Crystal	Symmetry	measured	Functional	Result
BiP (bismuth monophosphide)	Cmc2$_1$, no. 36	-	r²SCAN	calculated least direct gap 0.25 eV
KLiO	P63/mmc	-	HSE	calculated least direct gap 4.22 eV
RbSc$_5$Te$_8$ (rubidium scandium telluride)	C2/m, no. 12	-	HSE	calculated least direct gap 1.18 eV
K$_2$MgSnSe$_4$ (potassium magnesium tin selenide)	I$\bar{4}$2m, no. 121	-	HSE	calculated least direct gap 2.98 eV; calculated band gap with spin-orbit coupling 2.84 eV
PdTeS	Pca2$_1$, no. 29	-	HSE	calculated least direct gap 1.22 eV
zinc-blende GaP	F-43m	smallest direct gap = 2.9 eV (sphalerite)	HSE	calculated least direct gap 2.79 eV
Bi$_2$MgI$_2$ (bismuth magnesium iodide)	R$\bar{3}$m, no. 166	-	HSE	calculated least direct gap 0.95 eV
LiPb$_3$InSe$_5$ (lithium lead indium selenide)	Cm, no. 8	-	HSE	calculated least direct gap 1.41 eV